crystal & case & theory & remark & result \\
\hline
amorphous indium gallium zinc oxide with an atomic ratio of In:Ga:Zn = 1:1:2 & O atom (bonded to 1 In, 1 Ga and 1 Zn; 3.08 Å from the defect) at interstitial H (charge +1; as a hydroxyl; nearest metals Zn at 2.3 Å, Zn at 2.5 Å, Ga at 2.5 Å, In at 2.9 Å and Ga at 3.0 Å) & DFT (r2SCAN) & such values missed their lab check; a learned potential made the glass & ¹⁷O quadrupole coupling C_Q (eQV_zz/h) 6.00 MHz; EFG tensor asymmetry 0.12 \\
amorphous indium gallium zinc oxide with an atomic ratio of In:Ga:Zn = 2:2:1 & O atom (bonded to 2 In and 1 Ga; 3.56 Å from the defect) at interstitial H (charge -1; as H on metal; nearest metals In at 1.7 Å, In at 3.1 Å, In at 3.2 Å, Ga at 3.4 Å and Ga at 3.5 Å) & LAK on r2SCAN geometries & such values missed their lab check; a learned potential made the glass; usually not the lowest form at this charge; includes a lasting rearrangement of the glass & ¹⁷O quadrupole coupling C_Q (eQV_zz/h) 4.60 MHz \\
glassy InGaZnO$_4$ & O atom (bonded to 2 In, 1 Ga and 1 Zn; 2.91 Å from the defect) at an O vacancy (charge 0; the missing O was bonded to 1 In and 3 Zn; nearest metals Zn at 1.7 Å, Zn at 1.9 Å, In at 2.0 Å, Zn at 2.5 Å and Ga at 3.5 Å) & HSE06 on r2SCAN geometries & such values missed their lab check; a learned potential made the glass; it may ionize in a larger cell & ¹⁷O quadrupole coupling C_Q (eQV_zz/h) -3.67 MHz \\
amorphous indium gallium zinc oxide with an atomic ratio of In:Ga:Zn = 2:1:1 & O atom (bonded to 1 In and 2 Ga; 3.41 Å from the defect) at an O vacancy (charge +2; the missing O was bonded to 1 In, 1 Ga and 2 Zn; nearest metals Zn at 1.9 Å, Ga at 2.0 Å, In at 2.0 Å, Zn at 2.7 Å and Zn at 3.7 Å) & HSE06 on r2SCAN geometries & such values missed their lab check; a learned potential made the glass; includes a lasting rearrangement of the glass & ¹⁷O quadrupole coupling C_Q (eQV_zz/h) 6.07 MHz \\
amorphous indium gallium zinc oxide with an atomic ratio of In:Ga:Zn = 4:2:3 & O atom (bonded to 3 In and 1 Ga; 3.06 Å from the defect) at an O vacancy (charge 0; the missing O was bonded to 2 In and 1 Ga; nearest metals Ga at 1.6 Å, In at 1.8 Å, In at 1.9 Å, In at 3.1 Å and Ga at 3.3 Å) & DFT (r2SCAN) & such values missed their lab check; a learned potential made the glass & ¹⁷O quadrupole coupling C_Q (eQV_zz/h) -2.99 MHz; EFG tensor asymmetry 0.29 \\
amorphous indium gallium zinc oxide with an atomic ratio of In:Ga:Zn = 1:3:2 & O atom (bonded to 2 In and 1 Ga; to 3 In and 1 Ga without the defect; 3.34 Å from the defect) at interstitial H (charge -1; as a hydroxyl; nearest metals Zn at 2.4 Å, In at 2.7 Å, In at 2.8 Å, Ga at 2.8 Å and Ga at 3.0 Å) & LAK on r2SCAN geometries & such values missed their lab check; a learned potential made the glass; it may ionize in a larger cell; metals trap two of the electrons, and in HSE06 such forms are almost never as stable as charge +1 & ¹⁷O quadrupole coupling C_Q (eQV_zz/h) 4.32 MHz \\
amorphous indium gallium zinc oxide with an atomic ratio of In:Ga:Zn = 5:1:3 & O atom (bonded to 3 In and 1 Zn; 2.75 Å from the defect) at an O vacancy holding two H (charge +2; as one H on metal and a hydroxyl; the missing O was bonded to 2 In and 1 Zn; nearest metals In at 2.0 Å, In at 2.1 Å, Zn at 2.3 Å, In at 3.2 Å and Zn at 3.3 Å) & DFT (r2SCAN) & such values missed their lab check; a learned potential made the glass & ¹⁷O quadrupole coupling C_Q (eQV_zz/h) -1.69 MHz; EFG tensor asymmetry 0.47 \\
amorphous indium gallium zinc oxide with an atomic ratio of In:Ga:Zn = 2:1:2 & O atom (bonded to 2 In, 1 Ga and 1 Zn; 3.22 Å from the defect) at an O vacancy holding one H (charge -1; as H on metal; the missing O was bonded to 3 In and 1 Ga; nearest metals Ga at 1.6 Å, In at 2.2 Å, In at 2.4 Å, In at 2.5 Å and Ga at 3.4 Å) & HSE06 on r2SCAN geometries & such values missed their lab check; a learned potential made the glass; the structure isn't a minimum in HSE06; it may ionize in a larger cell; metals trap two of the electrons, and in HSE06 such forms are almost never as stable as charge +1 & ¹⁷O quadrupole coupling C_Q (eQV_zz/h) 2.30 MHz \\
amorphous indium gallium zinc oxide with an atomic ratio of In:Ga:Zn = 5:1:6 & O atom (bonded to 1 In, 1 Ga and 2 Zn at 1.88 to 2.15 Å), sample 2, generated by quenching, no defect introduced & HSE06 on r2SCAN geometries & such values missed their lab check; a learned potential made the glass & ¹⁷O quadrupole coupling C_Q (eQV_zz/h) 1.88 MHz \\
amorphous In-Ga-Zn oxide (In:Ga:Zn = 3:1:1) & O atom (bonded to 1 In, 1 Ga and 2 Zn; 2.91 Å from the defect) at an O vacancy holding one H (charge +1; as H on metal; the missing O was bonded to 3 In and 1 Ga; nearest metals Ga at 1.7 Å, In at 2.3 Å, In at 2.6 Å, In at 2.7 Å and In at 3.3 Å) & DFT (r2SCAN) & such values missed their lab check; a learned potential made the glass; the sign means little, as η is near 1 & ¹⁷O quadrupole coupling C_Q (eQV_zz/h) -1.99 MHz; EFG tensor asymmetry 0.91 \\
indium zinc oxide (amorphous, 1 In per 3 Zn) & O atom (bonded to 1 In and 3 Zn; 2.82 Å from the defect) at interstitial H (charge -1; as a hydroxyl; nearest metals In at 2.4 Å, Zn at 2.5 Å, Zn at 2.6 Å, Zn at 2.8 Å and Zn at 2.9 Å) & HSE06 on r2SCAN geometries & such values missed their lab check; a learned potential made the glass; it may ionize in a larger cell; metals trap two of the electrons, and in HSE06 such forms are almost never as stable as charge +1; includes a lasting rearrangement of the glass & ¹⁷O quadrupole coupling C_Q (eQV_zz/h) 1.37 MHz \\
gallium zinc oxide (amorphous, 1 Ga per 1 Zn) & O atom (bonded to 3 Ga and 1 Zn; to 2 Ga and 1 Zn without the defect; 3.50 Å from the defect) at an O vacancy holding two H (charge 0; as two H on metals; the missing O was bonded to 2 Ga and 2 Zn; nearest metals Ga at 1.9 Å, Zn at 2.3 Å, Zn at 2.7 Å, Zn at 3.0 Å and Ga at 3.0 Å) & LAK on r2SCAN geometries & such values missed their lab check; a learned potential made the glass & ¹⁷O quadrupole coupling C_Q (eQV_zz/h) -3.98 MHz \\
amorphous In-Ga-Zn oxide (In:Ga:Zn = 10:1:1) & O atom (bonded to 4 In; 3.02 Å from the defect) at an O vacancy holding one H (charge -1; as H on metal; the missing O was bonded to 3 In; nearest metals In at 2.1 Å, In at 2.2 Å, In at 2.3 Å, In at 2.6 Å and In at 3.6 Å) & DFT (r2SCAN) & such values missed their lab check; a learned potential made the glass; it may ionize in a larger cell; metals trap two of the electrons, and in HSE06 such forms are almost never as stable as charge +1 & ¹⁷O quadrupole coupling C_Q (eQV_zz/h) 1.98 MHz; EFG tensor asymmetry 0.64 \\
indium gallium oxide (amorphous, 1 In per 1 Ga) & O atom (bonded to 1 In and 2 Ga; 3.57 Å from the defect) at interstitial H (charge +1; as a hydroxyl; nearest metals In at 2.7 Å, In at 2.7 Å, In at 2.9 Å, Ga at 2.9 Å and In at 3.0 Å) & HSE06 on r2SCAN geometries & such values missed their lab check; a learned potential made the glass & ¹⁷O quadrupole coupling C_Q (eQV_zz/h) 5.82 MHz \\
indium gallium oxide (amorphous, 3 In per 1 Ga) & O atom (bonded to 4 In at 2.09 to 2.31 Å) (the higher in coupling of 2 such), sample 1, generated by quenching, no defect introduced & HSE06 on r2SCAN geometries & such values missed their lab check; a learned potential made the glass; the sign means little, as η is near 1 & ¹⁷O quadrupole coupling C_Q (eQV_zz/h) 2.36 MHz \\
amorphous Ga-Zn oxide (Ga:Zn = 2:1) & O atom (bonded to 2 Ga and 1 Zn at 1.83 to 2.05 Å), defect-free, quenched sample 2 & HSE06 on r2SCAN geometries & such values missed their lab check; a learned potential made the glass & ¹⁷O quadrupole coupling C_Q (eQV_zz/h) 4.98 MHz \\
amorphous In-Ga-Zn oxide (In:Ga:Zn = 4:1:1) & O atom (bonded to 4 In; 3.76 Å from the defect) at interstitial H (charge -1; as a hydroxyl; nearest metals In at 2.6 Å, In at 2.6 Å, Zn at 2.7 Å, In at 2.8 Å and In at 2.8 Å) & HSE06 on r2SCAN geometries & such values missed their lab check; a learned potential made the glass; metals trap two of the electrons, and in HSE06 such forms are almost never as stable as charge +1; the sign means little, as η is near 1 & ¹⁷O quadrupole coupling C_Q (eQV_zz/h) -1.45 MHz \\
amorphous Ga-Zn oxide (Ga:Zn = 5:1) & O atom (bonded to 2 Ga and 1 Zn at 1.85 to 2.02 Å), defect-free, quenched sample 1 & HSE06 on r2SCAN geometries & such values missed their lab check; a learned potential made the glass & ¹⁷O quadrupole coupling C_Q (eQV_zz/h) 6.14 MHz \\
indium zinc oxide (amorphous, 2 In per 1 Zn) & O atom (bonded to 3 In and 1 Zn; 2.73 Å from the defect) at an O vacancy holding one H (charge +1; as H on metal; the missing O was bonded to 3 In and 1 Zn; nearest metals Zn at 1.8 Å, In at 2.1 Å, In at 2.3 Å, In at 2.6 Å and In at 3.4 Å) & LAK on r2SCAN geometries & such values missed their lab check; a learned potential made the glass & ¹⁷O quadrupole coupling C_Q (eQV_zz/h) -1.49 MHz \\
amorphous indium gallium zinc oxide with an atomic ratio of In:Ga:Zn = 1:3:6 & O atom (bonded to 2 In, 1 Ga and 1 Zn at 1.87 to 2.19 Å), sample 3, generated by quenching, no defect introduced & HSE06 on r2SCAN geometries & such values missed their lab check; a learned potential made the glass & ¹⁷O quadrupole coupling C_Q (eQV_zz/h) -4.18 MHz \\
glassy Ga$_2$O$_3$ & O atom (bonded to 4 Ga; 3.41 Å from the defect) at an O vacancy (charge +2; the missing O was bonded to 3 Ga; nearest metals Ga at 1.7 Å, Ga at 2.0 Å, Ga at 2.0 Å, Ga at 3.0 Å and Ga at 3.5 Å) & DFT (r2SCAN) & such values missed their lab check; a learned potential made the glass; includes a lasting rearrangement of the glass & ¹⁷O quadrupole coupling C_Q (eQV_zz/h) -1.76 MHz; EFG tensor asymmetry 0.66 \\
amorphous indium gallium zinc oxide with an atomic ratio of In:Ga:Zn = 1:1:4 & O atom (bonded to 1 Ga and 3 Zn at 1.92 to 2.04 Å), sample 3, generated by quenching, no defect introduced & HSE06 on r2SCAN geometries & such values missed their lab check; a learned potential made the glass & ¹⁷O quadrupole coupling C_Q (eQV_zz/h) -2.83 MHz \\
amorphous In-Ga-Zn oxide (In:Ga:Zn = 2:3:1) & O atom (bonded to 1 In, 1 Ga and 1 Zn at 1.82 to 2.08 Å), defect-free, quenched sample 1 & r2SCAN with semicore states & such values missed their lab check; a learned potential made the glass & ¹⁷O quadrupole coupling C_Q (eQV_zz/h) 4.92 MHz \\
amorphous indium gallium zinc oxide with an atomic ratio of In:Ga:Zn = 3:1:2 & O atom (bonded to 1 In, 1 Ga and 2 Zn; 3.84 Å from the defect) at an O vacancy holding two H (charge +2; as one H on metal and a hydroxyl; the missing O was bonded to 4 In; nearest metals In at 2.0 Å, In at 2.2 Å, In at 2.3 Å, In at 2.5 Å and Ga at 3.5 Å) & DFT (r2SCAN) & such values missed their lab check; a learned potential made the glass; includes a lasting rearrangement of the glass & ¹⁷O quadrupole coupling C_Q (eQV_zz/h) 3.17 MHz; EFG tensor asymmetry 0.52 \\